[r²SCAN+rVV10] P42/mnm MoO2(100) on P42/mcm AgTaF6(102) (remark: this method failed a lab check: work of separation): interface separation energy = 0.92 J m-2